Within PET-OMAD-S (machine-learned potential), HfSi (hafnium monosilicide) (Cmmm) (on the lattice of TiSi) is found to have an arithmetic mean of the Voigt and Reuss shear moduli of 79.90 GPa, an aggregate Young's modulus Y (VRH) of 216.6 GPa, a Poisson's ratio from the Hill-averaged bulk and shear moduli of 0.355, an isotropic aggregate V_P of 5.407 km s⁻¹, a S-wave velocity of the polycrystalline material of 2.562 km s⁻¹ and a Debye temperature (elastic) of 355.3 K. As measured, AlSb (F-43m) has a shear modulus of 31.1 GPa (zincblende, isotropic polycrystal average), a Young's modulus of 79.4 GPa (zincblende, isotropic polycrystal average), a C11 of 89.39 GPa (sphalerite, 300 K, ultrasonic wave propagation), a C12 of 44.2 GPa (ZnS type, single crystal, adiabatic) and a C44 of 41 GPa. AlSb (F-43m) was studied in PBEsol, where its arithmetic mean of the Voigt and Reuss shear moduli equals 28.79 GPa, its aggregate Young's modulus Y (VRH) equals 72.55 GPa, its elastic tensor component C11 equals 77.51 GPa, its elastic tensor component C12 equals 36.86 GPa and its elastic tensor component C44 equals 36.35 GPa. ScBiFe2O6 (R3) was studied in MACE-MPA-0 (machine-learned potential), where its arithmetic mean of the Voigt and Reuss shear moduli equals 54.26 GPa, its aggregate Young's modulus Y (VRH) equals 143.1 GPa, its elastic tensor component C11 equals 238.2 GPa, its elastic tensor component C12 equals 123.3 GPa, its elastic tensor component C13 equals 80.94 GPa and its elastic tensor component C33 equals 171.1 GPa. Within EAM (force field), Fe2CoPtNi4 (Pmm2) is found to have an arithmetic mean of the Voigt and Reuss shear moduli of 60.52 GPa, an aggregate Young's modulus Y (VRH) of 162.6 GPa, a Poisson's ratio from the Hill-averaged bulk and shear moduli of 0.343, an isotropic aggregate V_P of 4.804 km s⁻¹, a S-wave velocity of the polycrystalline material of 2.348 km s⁻¹ and a Debye temperature (elastic) of 349.4 K. Within PBEsol, BaSeO4 (barium selenate) (F-43m) (on the lattice of BaSO4) is found to have an arithmetic mean of the Voigt and Reuss shear moduli of 37.38 GPa, an aggregate Young's modulus Y (VRH) of 98.22 GPa, an elastic tensor component C11 of 131.2 GPa, an elastic tensor component C12 of 66.17 GPa and an elastic tensor component C44 of 41.06 GPa. Within MACE-MPA-0 (machine-learned potential), LaRh2InSb (I4mm) is found to have an arithmetic mean of the Voigt and Reuss shear moduli of 21.75 GPa, an aggregate Young's modulus Y (VRH) of 59.59 GPa, an elastic tensor component C11 of 94.01 GPa, an elastic tensor component C12 of 59.92 GPa, an elastic tensor component C13 of 69.20 GPa and an elastic tensor component C33 of 108.0 GPa. Sc2LuAlO6 (P-6m2) was studied in MACE-MPA-0 (machine-learned potential), where its arithmetic mean of the Voigt and Reuss shear moduli equals 65.16 GPa, its aggregate Young's modulus Y (VRH) equals 172.1 GPa, its elastic tensor component C11 equals 247.9 GPa, its elastic tensor component C12 equals 159.4 GPa, its elastic tensor component C13 equals 101.7 GPa and its elastic tensor component C33 equals 231.1 GPa. Ga4P2AsSb (I-4) was studied in PET-MAD-S 1.6+D3(BJ) (machine-learned potential), where its arithmetic mean of the Voigt and Reuss shear moduli equals 42.49 GPa, its aggregate Young's modulus Y (VRH) equals 105.6 GPa, its elastic tensor component C11 equals 106.9 GPa, its elastic tensor component C12 equals 48.86 GPa, its elastic tensor component C13 equals 49.21 GPa and its elastic tensor component C33 equals 106.1 GPa. Within MACE-MPA-0 (machine-learned potential), Zr2FePt3 (R-3m) is found to have an arithmetic mean of the Voigt and Reuss shear moduli of 85.99 GPa, an aggregate Young's modulus Y (VRH) of 225.4 GPa, an elastic tensor component C11 of 344.2 GPa, an elastic tensor component C12 of 141.0 GPa, an elastic tensor component C13 of 124.0 GPa and an elastic tensor component C33 of 320.8 GPa. Within rigid-ion Morse (force field), TiSiO4 (titanium orthosilicate) (Cmmm) (at 5 GPa) is found to have an arithmetic mean of the Voigt and Reuss shear moduli of 141.6 GPa and an aggregate Young's modulus Y (VRH) of 365.5 GPa. Experiment gives CdS (P63mc) a shear modulus of 15 GPa (hexagonal, 293 K, polycrystal average from single-crystal data), a Young's modulus of 45 GPa, a C11 of 85.6 GPa, a C12 of 58.1 GPa (wurtzite, 300 K), a C13 of 48 GPa (wurtzite, single crystal, isothermal, static bending and torsion) and a C33 of 93.8 GPa (wurtzite, 300 K). wurtzite cadmium sulphide (P63mc) was studied in PBE+D3(BJ), where its arithmetic mean of the Voigt and Reuss shear moduli equals 15.87 GPa, its aggregate Young's modulus Y (VRH) equals 43.74 GPa, its elastic tensor component C11 equals 81.96 GPa, its elastic tensor component C12 equals 51.82 GPa, its elastic tensor component C13 equals 44.46 GPa and its elastic tensor component C33 equals 92.52 GPa. Within MACE-MPA-0 (machine-learned potential), FeIr6Au (P4/mmm) is found to have an arithmetic mean of the Voigt and Reuss shear moduli of 140.9 GPa, an aggregate Young's modulus Y (VRH) of 366.3 GPa, an elastic tensor component C11 of 451.5 GPa, an elastic tensor component C12 of 240.5 GPa, an elastic tensor component C13 of 228.9 GPa and an elastic tensor component C33 of 448.6 GPa. Within PET-OMAD-S (machine-learned potential), HfTaSiGe (Pmm2) (remark: doubtful: it relaxed to a cell whose proportions differ from the given one's by over 8%) is found to have an arithmetic mean of the Voigt and Reuss shear moduli of 57.65 GPa and an aggregate Young's modulus Y (VRH) of 153.1 GPa. In2Ga2Se3Te (P3m1) was studied in PET-OMat-S+D3(BJ) (machine-learned potential), where its arithmetic mean of the Voigt and Reuss shear moduli equals 13.86 GPa, its aggregate Young's modulus Y (VRH) equals 35.70 GPa, its elastic tensor component C11 equals 64.03 GPa, its elastic tensor component C12 equals 22.21 GPa, its elastic tensor component C13 equals 12.69 GPa and its elastic tensor component C33 equals 39.58 GPa. cubic cesium lead fluoride was studied in PBE, where its arithmetic mean of the Voigt and Reuss shear moduli equals 16.59 GPa, its aggregate Young's modulus Y (VRH) equals 43.62 GPa, its elastic tensor component C11 equals 80.57 GPa, its elastic tensor component C12 equals 18.60 GPa and its elastic tensor component C44 equals 10.62 GPa. Co2ZrSi6 (Immm) was studied in SevenNet-l3i5 (machine-learned potential), where its arithmetic mean of the Voigt and Reuss shear moduli equals 49.56 GPa and its aggregate Young's modulus Y (VRH) equals 133.9 GPa. Within PET-OMAD-S (machine-learned potential), Nb3Ti2Si3 (P63/mcm) is found to have an arithmetic mean of the Voigt and Reuss shear moduli of 57.10 GPa, an aggregate Young's modulus Y (VRH) of 152.7 GPa, an elastic tensor component C11 of 271.0 GPa, an elastic tensor component C12 of 155.9 GPa, an elastic tensor component C13 of 70.73 GPa and an elastic tensor component C33 of 280.8 GPa. SnSi3C2Ge2 (P3m1) was studied in PET-OMat-S (machine-learned potential), where its arithmetic mean of the Voigt and Reuss shear moduli equals 57.92 GPa, its aggregate Young's modulus Y (VRH) equals 144.3 GPa, its elastic tensor component C11 equals 159.8 GPa, its elastic tensor component C12 equals 54.90 GPa, its elastic tensor component C13 equals 49.25 GPa and its elastic tensor component C33 equals 233.4 GPa. Within PET-OMat-S (machine-learned potential), Fe3CoPt3Ni5 (Pmm2) is found to have an arithmetic mean of the Voigt and Reuss shear moduli of 92.37 GPa, an aggregate Young's modulus Y (VRH) of 228.9 GPa, a Poisson's ratio from the Hill-averaged bulk and shear moduli of 0.239, an isotropic aggregate V_P of 4.671 km s⁻¹, a S-wave velocity of the polycrystalline material of 2.735 km s⁻¹ and a Debye temperature (elastic) of 390.2 K. Within MACE-MPA-0 (machine-learned potential), CdSnO3 (cadmium metastannate) (R32) is found to have an arithmetic mean of the Voigt and Reuss shear moduli of 47.31 GPa, an aggregate Young's modulus Y (VRH) of 127.4 GPa, an elastic tensor component C11 of 225.1 GPa, an elastic tensor component C12 of 132.7 GPa, an elastic tensor component C13 of 90.13 GPa and an elastic tensor component C33 of 186.4 GPa. Within PET-OMat-S (machine-learned potential), CoAl2Cu (P-6m2) is found to have an arithmetic mean of the Voigt and Reuss shear moduli of 57.20 GPa, an aggregate Young's modulus Y (VRH) of 148.9 GPa, an elastic tensor component C11 of 194.1 GPa, an elastic tensor component C12 of 96.08 GPa, an elastic tensor component C13 of 70.72 GPa and an elastic tensor component C33 of 268.0 GPa. Within PET-OMat-S (machine-learned potential), Hf2Ti2VSi3 (Pm) is found to have an arithmetic mean of the Voigt and Reuss shear moduli of 63.96 GPa and an aggregate Young's modulus Y (VRH) of 166.4 GPa. Within PET-OMAD-S (machine-learned potential), MgHfAs2 (R-3m) is found to have an arithmetic mean of the Voigt and Reuss shear moduli of 41.05 GPa, an aggregate Young's modulus Y (VRH) of 104.9 GPa, an elastic tensor component C11 of 140.3 GPa, an elastic tensor component C12 of 41.10 GPa, an elastic tensor component C13 of 55.37 GPa and an elastic tensor component C33 of 121.5 GPa. LiBiO3 (lithium bismuthate) (R-3c) was studied in MACE-MPA-0+D3(BJ) (machine-learned potential), where its arithmetic mean of the Voigt and Reuss shear moduli equals 50.15 GPa, its aggregate Young's modulus Y (VRH) equals 131.2 GPa, its elastic tensor component C11 equals 191.7 GPa, its elastic tensor component C12 equals 87.19 GPa, its elastic tensor component C13 equals 77.89 GPa and its elastic tensor component C33 equals 158.7 GPa. Within PET-OMAD-S (machine-learned potential), Y2Ga3Al3N8 (Pm) is found to have an arithmetic mean of the Voigt and Reuss shear moduli of 103.0 GPa, an aggregate Young's modulus Y (VRH) of 253.7 GPa, a Poisson's ratio from the Hill-averaged bulk and shear moduli of 0.232, an isotropic aggregate V_P of 7.659 km s⁻¹, a S-wave velocity of the polycrystalline material of 4.527 km s⁻¹ and a Debye temperature (elastic) of 652.6 K. CsCl-type MgPd (Pm-3m) was studied in SevenNet-0 (machine-learned potential), where its arithmetic mean of the Voigt and Reuss shear moduli equals 19.96 GPa, its aggregate Young's modulus Y (VRH) equals 55.88 GPa, its elastic tensor component C11 equals 102.4 GPa, its elastic tensor component C12 equals 88.11 GPa and its elastic tensor component C44 equals 38.52 GPa. Within MACE-MPA-0 (machine-learned potential), TiGe2O6 (C2) is found to have an arithmetic mean of the Voigt and Reuss shear moduli of 19.75 GPa, an aggregate Young's modulus Y (VRH) of 46.64 GPa, a Poisson's ratio from the Hill-averaged bulk and shear moduli of 0.181, an isotropic aggregate V_P of 3.940 km s⁻¹, a S-wave velocity of the polycrystalline material of 2.459 km s⁻¹ and a Debye temperature (elastic) of 317.9 K. RbZn4As3 (P4/mmm) was studied in PET-OMAD-S (machine-learned potential), where its arithmetic mean of the Voigt and Reuss shear moduli equals 17.68 GPa, its aggregate Young's modulus Y (VRH) equals 45.66 GPa, its elastic tensor component C11 equals 86.48 GPa, its elastic tensor component C12 equals 17.56 GPa, its elastic tensor component C13 equals 20.38 GPa and its elastic tensor component C33 equals 48.58 GPa. Within MACE-MPA-0+D3(BJ) (machine-learned potential), Sc2YAlO6 (R3) is found to have an arithmetic mean of the Voigt and Reuss shear moduli of 84.27 GPa, an aggregate Young's modulus Y (VRH) of 215.8 GPa, an elastic tensor component C11 of 320.8 GPa, an elastic tensor component C12 of 144.0 GPa, an elastic tensor component C13 of 100.9 GPa and an elastic tensor component C33 of 199.8 GPa. In the lab, Na2S (Fm-3m) shows a C11 of 81.4 GPa (antifluorite), a C12 of 33.4 GPa (antifluorite) and a C44 of 21.3 GPa (antifluorite). Within PET-OMat-S+D3(BJ) (machine-learned potential), cubic sodium sulphide is found to have an arithmetic mean of the Voigt and Reuss shear moduli of 17.12 GPa, an aggregate Young's modulus Y (VRH) of 44.07 GPa, an elastic tensor component C11 of 56.57 GPa, an elastic tensor component C12 of 23.47 GPa, an elastic tensor component C44 of 17.51 GPa and a Poisson's ratio from the Hill-averaged bulk and shear moduli of 0.287. Within SevenNet-l3i5 (machine-learned potential), CoPtSi2 (Pmn21) is found to have an arithmetic mean of the Voigt and Reuss shear moduli of 43.91 GPa and an aggregate Young's modulus Y (VRH) of 121.0 GPa. Within PBEsol, GeSnO4 (Cmmm) is found to have an arithmetic mean of the Voigt and Reuss shear moduli of 105.2 GPa and an aggregate Young's modulus Y (VRH) of 270.5 GPa.